Simulation summary

Crystal  Symmetry  Theory  Average volume per atom [Å³/atom]
Au₂NiCo₃Mn₂N  Fmm2, No. 42  DFT (PBEsol)  11.6
Sc₂NS  P6₃/mmc, No. 194  DFT (PBEsol)  13.9
Zn3SnSi2O9  C2  r2SCAN meta-GGA  14.1
SbTeBr  P3m1  MACE-MPA-0+D3(BJ) (machine-learned potential)  33.8
Sn₂Ir₂ZrHf  Pmn2₁, No. 31  r2SCAN meta-GGA  19.5
Cr₆Ta₇  R-3m, No. 166  r2SCAN meta-GGA  15.1
Ru₃Nb₂Ti  P-3m1, No. 164  r²SCAN+SOC  15.3
ordered Ta₀.₇₅Nb₀.₂₅Mo  Im-3m, No. 229  HSE12+SOC  16.5
PbCd3Se4  I-42m  DFT (PBEsol)  30.7
LaLu3W6O24  P1  DFT (PBEsol)  13.4
FeGa2Al6  P-62m  DFT (PBEsol)  15.4
Bi₃SrBa₃LiO₁₂  R-3m, No. 166  HSE06 hybrid DFT  15.0